DD-PBE0 on HSE06 geometries run on GaN, Cr at the Ga position, charge +1, spin 1, about C3v symmetry, nucleus: Ga with 4 N at 1.93 to 2.00 Å, 3.18 Å from the atom with the most spin, mean of 3 alike (remark: the isotropic part lacks core polarization) finished: gallium-69 contact hyperfine constant = 27.9 MHz, anisotropic part (A∥ − a_iso)/2 of the ⁶⁹Ga hyperfine interaction = 1.88 MHz